Simulation summary

| Formula | Symmetry | System | Method | Result |
|---|---|---|---|---|
| HfZrSi2O8 | I-4m2 | Ga substituting for Si (site 1 of 2), 1 in 6 | SevenNet-0 (machine-learned potential) | substitution energy E_sub 5.4 eV |
| Sc2YN3 | P-3m1 | - | GGA-PBE | DOS near E_F (about ±0.2 eV) 0.021 states/eV per atom |